DFT results

Calculations on Pb3TiO5 (No. 4) with r²SCAN yield a root mean square displacement (RMSD) of Pb along the crystallographic a axis at 298 K of 0.112 Å, an rms vibrational amplitude of Pb in the b direction at 298 K of 0.108 Å, a u_rms of Pb along c at 298 K of 0.119 Å, a root mean square displacement (RMSD) of Ti along the crystallographic a axis at 298 K of 0.088 Å, an rms vibrational amplitude of Ti in the b direction at 298 K of 0.103 Å and a u_rms of Ti along c at 298 K of 0.086 Å.
Calculations on ordered Mg0.5Zn0.5S (No. 8) with r²SCAN yield a root mean square displacement (RMSD) of Mg along the crystallographic a axis at 298 K of 0.109 Å, an rms vibrational amplitude of Mg in the b direction at 298 K of 0.109 Å, a u_rms of Mg along c at 298 K of 0.109 Å, a root mean square displacement (RMSD) of Zn along the crystallographic a axis at 298 K of 0.107 Å, an rms vibrational amplitude of Zn in the b direction at 298 K of 0.109 Å and a u_rms of Zn along c at 298 K of 0.110 Å.
Calculations on Cd2FeGeO4 (No. 1) with r²SCAN+U yield a root mean square displacement (RMSD) of Ge along the crystallographic a axis at 298 K of 0.077 Å, an rms vibrational amplitude of Ge in the b direction at 298 K of 0.077 Å, a u_rms of Ge along c at 298 K of 0.076 Å, a root mean square displacement (RMSD) of O along the crystallographic a axis at 298 K of 0.098 Å, an rms vibrational amplitude of O in the b direction at 298 K of 0.101 Å and a u_rms of O along c at 298 K of 0.098 Å.
With r²SCAN, we obtain for ordered Ba1.5Sr0.5NF (No. 8) a root mean square displacement (RMSD) of N along the crystallographic a axis at 298 K of 0.128 Å, an rms vibrational amplitude of N in the b direction at 298 K of 0.111 Å, a u_rms of N along c at 298 K of 0.115 Å, a root mean square displacement (RMSD) of F along the crystallographic a axis at 298 K of 0.133 Å, an rms vibrational amplitude of F in the b direction at 298 K of 0.155 Å and a u_rms of F along c at 298 K of 0.150 Å.